First-principles data

compound & space group & system & method & lower bound on the Huang Rhys factor (electron capture at charge 0) \\
\hline
ZrO2 & P42/nmc & Cd on Zr's site & r2SCAN with HSE06 band edges & 57.5 \\